With PBEsol on r2SCAN+rVV10 geometries, we obtain for BaTiO<sub>3</sub> perovskite ((001) layer biaxially strained by -3%, P4mm space group, pseudocubic a axis no longer than b) (remark: not checked against measurements) a mean Z*<sub>aa</sub>(Ba) of 2.76 e, a ⟨Z*<sub>bb</sub>⟩ of Ba of 2.76 e, an average Born effective charge of Ba along the c axis of 2.92 e, a mean Z*<sub>aa</sub>(Ti) of 6.92 e, a ⟨Z*<sub>bb</sub>⟩ of Ti of 6.92 e and an average Born effective charge of Ti along the c axis of 4.80 e.